First-principles data

CH$_{2}$CO* on Cu(111) / RPBE//rev-vdW-DF2 (remark: the same calculation in rev-vdW-DF2 missed its lab check) / adsorption energy (negative if bound) 0.16 eV / formation energy (against CH4(g), H2O(g) and H2(g)) 4.11 eV
SiMe3(NMe2) adsorbed on Ge(100)-(2×1), with one Cl on each dimer atom, coverage 0.78 per nm², intact / rev-vdW-DF2//r2SCAN+rVV10 (remark: not checked against measurements) / adsorption energy (negative if bound) -0.50 eV
NiCp2 adsorbed on Ru(0001), with a full layer of H in fcc hollows, coverage 0.99 per nm², intact / rev-vdW-DF2 (remark: not checked against measurements) / adsorption energy (negative if bound) -0.71 eV
SiH2(NHtBu)2 adsorbed on Si(111), with one CH3 on each top Si atom, coverage 0.65 per nm², intact / ωB97M-V//r2SCAN+rVV10 (remark: not checked against measurements) / adsorption energy (negative if bound) -0.58 eV
α-quartz SiO$_{2}$(0001) (9.7 geminal silanols per nm²) with adsorbed BF$_{3}$, coverage 0.70 per nm², intact / HSE06-D3//r2SCAN+rVV10 (remark: the same calculation in r2SCAN+rVV10 missed its lab check) / adsorption energy (negative if bound) -0.55 eV
CF$_{2}$ adsorbate on hydroxylated monoclinic HfO$_{2}$(-111) with surface densities of 2.3 nm⁻² terminal OH, 2.3 nm⁻² bridging OH and 2.3 nm⁻² H$_{2}$O, coverage 0.76 per nm², intact / ωB97M-V//r2SCAN+rVV10 (remark: not checked against measurements; at best metastable, as a reacted form is lower in r2SCAN+rVV10; a bond of the surface opens) / adsorption energy (negative if bound) -1.46 eV
F atom adsorbed on Mo(110) at a Si precoverage of 16.9 nm⁻², 1.12 nm² cell / RPBE//rev-vdW-DF2 (remark: the same calculation in rev-vdW-DF2 missed its lab check on clean surfaces) / adsorption energy (negative if bound) -4.81 eV / change in adsorption energy from the clean surface (positive if weaker) -0.20 eV
SiH$_{4}$ on fluorinated alpha-Al$_{2}$O$_{3}$(0001) with 15.3 bridge-bonded F per nm², coverage 0.73 per nm², intact / rev-vdW-DF2//r2SCAN+rVV10 (remark: not checked against measurements) / adsorption energy (negative if bound) -0.16 eV
SiH$_{4}$ on Si-terminated C54 TiSi$_{2}$(111) with preadsorbed CH$_{3}$CH(CH$_{3}$)O (4.4 nm⁻²), 1.36 nm² cell / optB88-vdW//rev-vdW-DF2 (remark: the same calculation in rev-vdW-DF2 missed its lab check on clean surfaces; the surface itself rearranges; the layer rearranges into a lower form than its reference; an adsorbed state may be short-lived; it may split as it lands; the search may have missed a lower arrangement of the layer) / adsorption energy (negative if bound) -0.22 eV
ZnEt2 adsorbed on fluorinated monoclinic ZrO2(-111), with 18.0 F per nm², coverage 0.75 per nm², intact / HSE06-D3//r2SCAN+rVV10 (remark: not checked against measurements; the surface is metastable, as it has a lower form; a bond of the surface opens) / adsorption energy (negative if bound) -0.77 eV
OH adsorbate on dimerized Si$_{0.5}$Ge$_{0.5}$(100), 2×1 reconstruction, every dimer atom carrying exactly one Cl, coverage 0.82 per nm², intact / ωB97M-V//r2SCAN+rVV10 (remark: not checked against measurements; one random arrangement of the alloy; a bond of the surface opens) / adsorption energy (negative if bound) -3.14 eV
MeSH adsorbed on bare NiAl(110), coverage 1.08 per nm², intact / vdW-DF2 (remark: the same calculation in r2SCAN+rVV10 missed its lab check) / adsorption energy (negative if bound) -0.29 eV
cyclo[C(CH$_{2}$CH$_{3}$)CH$_{2}$CH$_{2}$CH$_{2}$CH] adsorbate on the Si-terminated IrSi(011) facet (axes b < a < c) / r2SCAN+rVV10//rev-vdW-DF2 (remark: the same calculation in rev-vdW-DF2 missed its lab check) / adsorption energy (negative if bound) -1.46 eV / formation energy (against CH4(g) and H2(g)) 5.20 eV
CHF$_{3}$ adsorbate on the (110) face of fluorinated rutile TiO$_{2}$, 5.2 terminal F/nm² and 5.2 bridging F/nm², coverage 0.87 per nm², intact / RPBE-D3//r2SCAN+rVV10 (remark: not checked against measurements; depends on the slab's thickness; the surface is metastable, as it has a lower form) / adsorption energy (negative if bound) -0.15 eV